Simulation summary

C16H32CuN14O6 (P-1, triclinic)
functional: r2SCAN+rVV10
volume per atom: 8.7 Å³ per atom

O5 Rb3 Re1 (P3_121, trigonal)
functional: r2SCAN
Bader volume averaged over Rb sites: 25.8 Å3
Bader volume averaged over Re sites: 10.5 Å3
Bader volume averaged over O sites: 17.4 Å3